DFT results

With B3LYP-D4/C-PCM, we obtain for the second transition state in the aqueous cleavage of the Si-Si bond of SiHF2-SiH3 (a cluster model of silicon) by HF (3 further explicit waters, etchant at 1 mol/L, associative path; at this point: Si-Si breaks and H transfer) a length of the Si–Si bond to the leaving group of 3.064 angstrom and a magnitude of the imaginary wavenumber of 143 cm⁻¹.
Calculations on interstitial Ru in amorphous Ta3N5 (charge +3, Fermi level at mid-gap, mean over cells' lowest sites) with r2SCAN+rVV10 on r2SCAN geometries (remark: not checked against measurements; a learned potential made the glass; the glass settled further in some cells) yield a solution energy with bulk ruthenium as the reference state of -0.42 eV and a solution energy (atomic Ru reference) of -7.09 eV.
Calculations on a monoclinic HfO2(001) surface, aminated to give 3.8 bridging NH2 and 3.8 bridging OH per nm², onto which 3.8 HF per nm² have been adsorbed (1.05 nm² cell) with r2SCAN+rVV10 (remark: a rebuilt layer, which a real surface needn't reach; from a provisional projection; the starting surface has a lower form) yield a mean ICOHP per H-N bond, added H with 1 N neighbors of -8.86 eV and a mean hydrogen–nitrogen bond order (ICOBI) for added hydrogen bound to 1 N of 0.85.
Calculations on the splitting of SiH3SiH2* into SiH3* and SiH2* on the Mo5Si3(110) surface with silicon as the outermost layer with optB88-vdW//rev-vdW-DF2 (remark: the same calculation in rev-vdW-DF2 missed its lab check) yield a transition-state energy relative to the adsorbed reactant of 0.62 eV.
With harmonic transition-state theory on r2SCAN+rVV10//rev-vdW-DF2, we obtain for scission of surface-bound CHOH into surface-bound CH and OH on Ru(10-11) (remark: the same calculation in rev-vdW-DF2 missed its lab check on barriers) a log10 of the rate constant of the forward reaction in s⁻¹ at 200 °C of 10.7, a log10 of the rate constant of the forward reaction in s⁻¹ at 300 °C of 11.1, a log10 of the rate constant of the forward reaction in s⁻¹ at 400 °C of 11.4 and a 300 °C reverse rate constant per site at unit coverages, log10(k/s⁻¹) of -6.6.
Calculations on the reaction SiCl2(C2H4)(g) + e⁻ → SiCl2(g) + C2H4⁺(g) + 2e⁻ with B2GP-PLYP-D3(BJ)//ωB97X-D3(BJ) (remark: not checked against measurements) yield a thermochemical onset at 0 K of 11.22 eV.
With harmonic transition-state theory on optB88-vdW//rev-vdW-DF2, we obtain for dissociation of adsorbed AlH(CH3)Cl into Al(CH3)Cl* and H* on Al-terminated RuAl(100) (remark: the same calculation in rev-vdW-DF2 missed its lab check on barriers) a log10 of the rate constant of the forward reaction in s⁻¹ at 200 °C of 3.7, a log10 of the rate constant of the forward reaction in s⁻¹ at 300 °C of 5.5, a log10 of the rate constant of the forward reaction in s⁻¹ at 400 °C of 6.7, a 300 °C reverse rate constant per site at unit coverages, log10(k/s⁻¹) of 11.2 and a log10 of the probability of reaction per surface impingement from the gas at 300 °C of 0.0.
Calculations on TS2 (Si(OH)3-NHSi(CH3)3 + HF, Si–N cleavage, SiCN cluster model, aq.) (3 further explicit waters, etchant at 1 mol/L, associative path; at this point: Si-N breaks) with ωB97M-V/SMD//B3LYP-D4 yield a Wiberg bond order between the central Si and the leaving N of 0.13, an IAO charge on the central Si atom of 1.97 e and a charge of the departing N atom in the intrinsic atomic orbital basis of -0.98 e.
Calculations on the bimolecular gas-phase exchange ZnCl2 + AlI3 → ZnClI + AlClI2 with ωB97X-D3(BJ) yield a length of the reacting Zn–Cl bond in the first reactant of 2.08 angstrom, a Mayer bond order (MBO) of the reactive Zn–Cl bond in the first reactant of 1.10, a Hirshfeld partial charge on the Zn atom of the first reactant of 0.56 e, a r(Al-I) for the reacting bond of reactant 2 of 2.43 angstrom, a second-reactant Mayer bond order for the Al–I bond that undergoes reaction of 1.29 and a Hirshfeld partial charge on the Al atom of the second reactant of 0.35 e.
Calculations on HF-mediated Si–O bond scission in the SiO2 model cluster Si(OSiH3)(OH)2-OSiH3 in water (2 further explicit waters, etchant at 1 mol/L, associative path) with ωB97M-V/SMD//B3LYP-D4 (remark: this method missed its lab check; the change with temperature is unreliable) yield a largest free energy barrier at 80 °C measured from the reactants or any preceding minimum of 76.6 kJ/mol and a common logarithm of the transition-state theory (TST) rate per bond per second in 1 molar etchant at 80 °C of 1.5.
Calculations on the reaction in water with HCl and Ti(OH)3(OTiF(OH)2) as reactants and TiFCl(OH)2 and Ti(OH)4 as products (undissociated molecules at 1 mol/L in pure water, no explicit solvent) with ωB97M-V/SMD//B3LYP-D4 (remark: checked against only a few measurements) yield a reaction Gibbs energy ΔrG at 25 °C of -16.5 kJ/mol and an electronic reaction energy ΔE of -0.6 kJ/mol.
Calculations on the aqueous conversion of [TiCl(OH)4]⁻ (trigonal bipyramidal, singlet) to [TiOCl(OH)2]⁻ (tetrahedral, singlet) (balanced by liquid water) with r2SCAN-D4/SMD//B3LYP-D4 with no outer waters (remark: not checked against measurements) yield a standard Gibbs free energy change at 25 °C of 1.1 kJ/mol.